First-principles data

Task: estimate the harmonic transition-state theory on rev-vdW-DF2 result for *MoO2Br2 → *MoO2Br + *Br on Mo(110) predosed with hydrogen to 10.7 atoms nm⁻² (1.12 nm² cell) (remark: this method missed its lab check on clean surfaces' barriers; the layer rearranges into a higher form than its reference, and a lower one may exist; may be too fast, as any rise to the separated fragments isn't counted).
Answer: log10 of the reaction probability per collision from the gas (300 °C, if the layer doesn't block it) 0.0

Task: estimate the harmonic transition-state theory on RPBE//rev-vdW-DF2 result for the reaction Ru(C2H5)Cp(CO)2* → Ru(C2H4)Cp(CO)2* + H* on Ru(0001) precovered with 1.9 (Cp) per nm² (1.59 nm² cell) (remark: may be too fast, as any rise to the separated fragments isn't counted).
Answer: log10 of the reaction probability per collision from the gas (300 °C, if the layer doesn't block it) -17.2